DFT results

Calculations on copper-site gallium in Al2Cu [I4/mcm] with DFT (r2SCAN) yield a Bader charge of Ga of -1.63 e, a magnetic moment of Ga of 0.0 μB, a relaxation volume of 6.9 Å³, a shortest Ga-Cu distance of 2.38 Å and a shortest Ga-Al distance of 2.66 Å.
Calculations on an O atom (bonded to 1 Ga and 2 Zn; 1.76 Å from the defect) at interstitial H (charge -1; as a hydroxyl; nearest metals Zn at 2.4 Å, Zn at 2.5 Å, Zn at 2.6 Å, Ga at 2.6 Å and Zn at 3.0 Å) in non-crystalline In–Ga–Zn oxide with [In]:[Ga]:[Zn] = 1:3:6 with HSE06 on r²SCAN geometries (remark: such values missed their lab check; a learned potential made the glass; metals trap two of the electrons, and in HSE06 such forms are almost never as stable as charge +1; includes a lasting rearrangement of the glass) yield a quadrupole coupling C_Q of ¹⁷O of 4.86 MHz.
With DFT (r2SCAN), we obtain for an ordered alloy with In substituting for 1 of 8 Al atoms in AlN [P63mc] (wurtzite-type, uncharged Al7InN8 cell in space group P3m1, [0001] tensile loading with all other stresses relaxed to zero) a distance between the Al-N neighbours that the load stretches most (at 0% tensile strain) of 1.934 Å, a distance between the Al-N neighbours that the load stretches most (at 1% tensile strain) of 1.946 Å, a distance between the Al-N neighbours that the load stretches most (at 2.5% tensile strain) of 1.965 Å, a distance between the Al-N neighbours that the load stretches most (at 5% tensile strain) of 2.005 Å, a distance between the Al-N neighbours that the load stretches most (at 7.5% tensile strain) of 2.057 Å and a distance between the Al-N neighbours that the load stretches most (at 10% tensile strain) of 2.132 Å.
With rev-vdW-DF2//r²SCAN+rVV10, we obtain for the reaction Ge-H* + ZnEt2 → Ge-ZnEt* + C2H6 (ligand exchange on a hydrogen-ended surface) on germanium (100)-(2×1) surface, dimer dangling bonds each saturated by one H (cell cross-section 1.28 nm² parallel to the surface) (remark: not checked against measurements) an adsorption energy before reaction (negative if bound) of -0.45 eV, a reaction energy (from the separated reactants to the separated products) of -1.29 eV, a reaction energy (from the separated reactants to the adsorbed products, before desorption) of -1.45 eV and a desorption energy of the gaseous product of 0.17 eV.
Calculations on ZrO2 (polar orthorhombic, Pca2_1) co-doped with Al on 6.25% and Gd on 6.25% of cation sites, with charge-compensating vacancies on 3.12% of the O sublattice (0 GPa, Zr28Al2Gd2O62 quasirandom supercell, single configuration) with r²SCAN+rVV10 (remark: not checked against measurements; a more distorted form of the stress-free polar phase is lower) yield a lattice constant a of 5.284 Å, a lattice constant b of 5.075 Å and a lattice constant c of 5.093 Å.
Calculations on a substitutional indium atom in cubic diamond (C) with DD-RSH-CAM yield a distance from the In atom to its nearest neighbour, C (charge +1) of 1.89 Å, a displacement of the In atom from the lattice site (charge +1) of 0.02 Å, a distance from the In atom to its nearest neighbour, C (charge 0) of 1.88 Å, a displacement of the In atom from the lattice site (charge 0) of 0.02 Å, a distance from the In atom to its nearest neighbour, C (charge -1) of 1.89 Å and a displacement of the In atom from the lattice site (charge -1) of 0.01 Å.
With PBEsol ΔSCF on r²SCAN geometries, we obtain for B on Si's site next to Hf on Si's site in α-quartz SiO2 [P3221] (charge -1, atom: Hf with 4 O at 1.89 to 1.95 Å, part of the defect) (remark: such values missed their lab check, which had only other elements; the frozen core may make Hf's shifts 10 to 20% too large) a core-level Hf 4f binding-energy shift (relative to Hf on Si's site at charge 0) of -1.15 eV.
Calculations on the reaction MoO2(acac)2* → MoO2(acac)* + acac* on Mo(111) (acac: acetylacetonate) with optB88-vdW//rev-vdW-DF2 (remark: the same calculation in rev-vdW-DF2 missed its lab check; no saddle, as the path falls straight to the products) yield an energy of the proposed path's top above the adsorbed reactant of 0.05 eV and an energy of the proposed path's top relative to the gas-phase reactant of -6.70 eV.
Calculations on a recoiling Mg atom in MgO [Fm-3m] (bonded to 6 O, 184-atom cell at 0 K, kicked along [0.39 -0.47 -1], 32° from pointing at a bonded neighbour, on a line that passes 1.1 Å from the O atom 1.8 Å ahead) with r²SCAN molecular dynamics (remark: this method missed its lab check in oxides) yield a threshold displacement energy (for any lasting damage) of 59.0 eV and a threshold displacement energy (for a Frenkel pair, not necessarily of the struck atom) of 59.0 eV.
Calculations on H3PO4-promoted hydrolytic cleavage of the Si–O bond of SiF3-OSi(NH2)3 (a cluster representing silicon oxynitride) in water (associative attack at 1 molar etchant, with 3 more water molecules included explicitly) with PBE0-D3(BJ)/SMD//B3LYP-D4 (remark: this method missed its lab check; no saddle was found, so a constrained structure stands in for it) yield a Gibbs energy of the first transition state relative to the separated reactants (Si-O forms, 25 °C) of 1.1 kJ/mol.
With LAK on r²SCAN geometries, we obtain for an In atom (bonded to 5 O; 3.90 Å from the defect) at interstitial H (charge -1; as a hydroxyl; nearest metals Zn at 2.4 Å, Zn at 2.5 Å, Ga at 2.5 Å, Zn at 2.8 Å and In at 3.1 Å) in non-crystalline In–Ga–Zn oxide with [In]:[Ga]:[Zn] = 1:3:2 (remark: such values missed their lab check, which had only other elements; a learned potential made the glass; metals trap two of the electrons, and in HSE06 such forms are almost never as stable as charge +1; includes a lasting rearrangement of the glass) a quadrupole coupling C_Q of ¹¹⁵In of -244 MHz.
With hybrid DFT (HSE06), we obtain for titanium-site manganese in anatase TiO2 [I41/amd] (most stable configuration of each charge state) (remark: not checked against measurements) a relaxation volume (charge -1, Fermi level at the valence band top) of 1.6 Å³ and a relaxation volume (charge -1, Fermi level at the conduction band bottom) of 1.8 Å³.
With RPBE on rescaled r²SCAN geometries, we obtain for the bound O–vacancy pair, with the vacancy on the Al site, in AlRh [Pm-3m] (O coordination: 4 Al + 1 Rh, one Rh shifted from Rh site to Al site, includes vacancy creation, O source: H2O (H2 evolved), reference for removed Al: pure element) (remark: not checked against measurements) a solution energy (without zero-point energy) of 4.52 eV and a solution energy (with zero-point energy from r2SCAN) of 4.29 eV.
With LAK on r²SCAN geometries, we obtain for an In atom (with a share of the trapped electrons; neighbours O at 2.19, 2.25, 2.25, 2.28 and 2.31 Å; nearest metal Ga at 2.76 Å; 1.67 Å from the defect) at an O vacancy (charge 0; the missing O was bonded to 1 In, 2 Ga and 1 Zn; nearest metals Ga at 1.6 Å, In at 1.7 Å, Ga at 2.5 Å, Zn at 2.6 Å and In at 3.8 Å) in amorphous In-Ga-Zn oxide (In:Ga:Zn = 1:2:1) (remark: such values missed their lab check, which had only other elements; a learned potential made the glass) a quadrupole coupling C_Q of ¹¹⁵In of -160 MHz and a field-gradient asymmetry η of 0.33.
Calculations on the gas-phase reaction Ga(iPr)3 + HF → Ga(iPr)2F + C3H8 with ωB97M-V//PBE0-D3(BJ) yield a reaction enthalpy at 298 K of -133.8 kJ/mol, a Gibbs energy of reaction at 298 K and 1 bar of -144 kJ/mol, a Gibbs energy of reaction at 500 K and 1 bar of -151 kJ/mol and a Gibbs energy of reaction at 700 K and 1 bar of -158 kJ/mol.
With ωB97M-V without VV10//ωB97X-D3(BJ), we obtain for gaseous MnF2 (name: manganese difluoride) a dipole moment of 0.00 D.
Calculations on V_O containing one H in a-In2O3 (avg. over sites) with HSE06 + transition-state theory with r²SCAN prefactors (remark: a learned potential made the glass; not checked against measurements; in r2SCAN it would probably ionise first at most sites) yield a log10 of the lowest-barrier hop's rate per second (charge +1, H moves among the metals, at 100 °C) of -10.6, a log10 of the lowest-barrier hop's rate per second (charge +1, H moves among the metals, at 250 °C) of -3.7 and a log10 of the lowest-barrier hop's rate per second (charge +1, H moves among the metals, at 400 °C) of 0.1.
Calculations on the reaction MoCl5 → MoCl4* + Cl* at a full inhibitor layer of 1,3-diisopropylimidazol-2-ylidene (bound by IiPr → C9H15N2* + ½ H2; 1.3 per nm²) on bare W(110) (1.48 nm² cell) with rev-vdW-DF2//r²SCAN+rVV10 (remark: not checked against measurements; an unconfirmed saddle; the inhibitors move aside, over an unknown barrier) yield a transition-state energy (relative to the separated reactants) of -5.57 eV, an activation barrier (from the adsorbed state) of 0.11 eV and a shift of the transition-state energy by the inhibitor (inhibited less uninhibited surface, each at its best site) of 0.57 eV.
With DFT (r2SCAN), we obtain for an O atom (bonded to 2 Ga and 1 Zn; to 1 In, 2 Ga and 1 Zn without the defect; 2.67 Å from the defect) at interstitial H (charge -1; as a hydroxyl; nearest metals Zn at 2.6 Å, In at 2.7 Å, Ga at 2.7 Å, Zn at 2.8 Å and Ga at 2.9 Å) in InGaZnO4 (amorphous, low density, 4.75 g/cm³) (remark: not checked against measurements; a learned potential made the glass; metals trap two of the electrons, and in HSE06 such forms are almost never as stable as charge +1; includes a lasting rearrangement of the glass; without the cell's charged background, about 0.2 eV higher per unit of positive charge; with the core hole its sign may differ) an initial-state O 1s binding-energy shift (relative to its element's mean in the defect-free film) of 0.31 eV and an initial-state O 1s binding-energy shift (relative to the same atom without the defect) of -0.34 eV.
With PBEsol on r²SCAN+rVV10 geometries, we obtain for a coherent, periodic (001) multilayer of perovskite-phase SrTiO3 and BaZrO3 (3 and 1 cation planes in turn, stress-free, space group Pc, pseudocubic axes a ≤ b) (remark: not checked against measurements) a mean Born effective charge of Ti along a of 6.15 e, a mean Born effective charge of Ti along b of 6.15 e, a mean Born effective charge of Ti along c of 6.59 e, a mean Born effective charge of Zr along a of 6.17 e, a mean Born effective charge of Zr along b of 6.17 e and a mean Born effective charge of Zr along c of 6.76 e.
With DFT (r2SCAN), we obtain for H interstitial in amorphous In-Ga-Zn-O (In:Ga:Zn = 2:1:2) (mean over O sites whose first shell is 1 In + 2 Zn) (remark: a learned potential made the glass; not checked against measurements) an energy relative to the average O site (charge +1) of -0.38 eV.
With PBE0-D3(BJ)//ωB97X-D3(BJ), we obtain for the gas-phase dissociative ionization e⁻ + MoEt → Mo⁺ + C2H5 + 2 e⁻ (remark: not checked against measurements) a thermochemical threshold energy at 0 K of 9.01 eV.
With HSE06 ΔSCF on r²SCAN+rVV10 geometries, we obtain for a Hf atom (in C12H14Hf; bonded to 10 C, and to 2 O of the surface) of the adsorbed product of the step O-H* + O-Hf(MeCp)2(OMe)* → (O)2Hf(MeCp)2* + MeOH (earlier: Hf(MeCp)2Me(OMe) binds at O-H and loses Me as CH4) on monoclinic HfO2(-111) hydroxylated to 2.3 bridged and 2.3 terminal OH groups/nm² (adsorbed at an areal density of 0.76/nm²) (remark: its lab check passed, but had no case like this; its calibration, in a metal, may not carry over; the product may have lower forms; less sure for a transition metal in a compound) a core-level Hf 4f7/2 binding energy (from the vacuum level of the adsorbate-free surface, calibrated to one measured line) of 21.21 eV.
Calculations on the gas-phase dissociative electron attachment e⁻ + InMe2(NCO) → InMe(NCO)⁻ + CH3 with r²SCAN-D4//ωB97X-D3(BJ) (remark: not checked against measurements) yield a thermochemical threshold energy at 0 K of 0.28 eV.
With RPBE-D3//r²SCAN+rVV10, we obtain for Fe(acac)3/hydroxylated α-Al2O3(0001), bridging OH density 15.3 nm⁻² (molecular adsorption, coverage 0.73 nm⁻²) (remark: not checked against measurements) an adsorption energy (negative if bound) of -1.34 eV.
With DFT (r2SCAN), we obtain for Ag on the Si sublattice at the (011) twin in C54 TiSi2 (0.88 solute atoms per nm², with a the shortest axis and c the longest) a shortest Ag-Si distance of 2.38 Å, a shortest Ag-Ti distance of 2.63 Å, a Bader charge of the Ag solute of -0.66 e and an expansion normal to the boundary, relative to the clean one of 0.04 Å.
Calculations on the gas-phase dissociative electron attachment e⁻ + GeMe3I → GeMe2I⁻ + CH3 with B2GP-PLYP-D3(BJ)//ωB97X-D3(BJ) (remark: not checked against measurements) yield a thermochemical threshold energy at 0 K of 1.12 eV.
With r²SCAN+rVV10//rev-vdW-DF2, we obtain for Ta(CO)2(ads) → Ta(CO)(ads) + CO(ads) on TaSi2(10-12) with Si termination (remark: the same calculation in rev-vdW-DF2 missed its lab check; the barrier may be too low, as DFT didn't follow the whole path) an activation barrier from the adsorbed reactant of 0.56 eV.
Calculations on an unsupported (100) nanosheet comprising 6 cationic layers of orthorhombic Pca21-ZrO2 (polar axis c, 1×2 cell, bare, doped with 1 Si for Zr per 51 Å² cell, dopants in the second cation layer) with r²SCAN on r²SCAN+rVV10 geometries (remark: not checked against measurements; includes the doped film's leaving its phase) yield a solution energy (taking up α-cristobalite and giving off monoclinic ZrO2) of 0.274 eV per Si and a change on doping in the vacuum-level step (face near the dopants minus far face) of -0.06 eV.
Calculations on the reaction TaCl5 → TaCl4* + Cl* (dissociative adsorption) on clean (0001) surface of Ru (cell cross-section 1.01 nm² parallel to the surface) with r²SCAN+rVV10 (remark: not checked against measurements) yield an adsorption energy before reaction (negative if bound) of -4.08 eV, a reaction energy (from the separated reactants to the product) of -4.01 eV and a reaction energy (from the separated reactants to the product, at the best site found) of -4.80 eV.
Calculations on the gas-phase dissociative electron attachment e⁻ + c-Si5H10 → H9Si5⁻ (SMILES [SiH]1[SiH2][SiH2][SiH2][SiH2]1) + H (parent molecule: cyclopentasilane) with B2GP-PLYP-D3(BJ)//ωB97X-D3(BJ) (remark: not checked against measurements) yield a thermochemical threshold energy at 0 K of 1.26 eV.
With r²SCAN+rVV10, we obtain for an antiparallel bilayer of CdI2-type PbCl2 on InSe in AbbA CbA stacking (sites lettered from the bottom, anions in capitals, strained to a common lattice) (remark: not checked against measurements) an energy relative to AbbA BaC stacking of 4.84 meV per unit cell, an interlayer spacing between the facing atomic planes of 2.993 Å, an electrostatic potential step (vacuum above minus below) of 77.9 mV, an interlayer shear mode of rigid layers of 13.6 cm-1, an interlayer breathing mode of rigid layers of 23.3 cm-1 and an electron transfer from the lower layer to the upper of -1.53 ×10¹² cm⁻².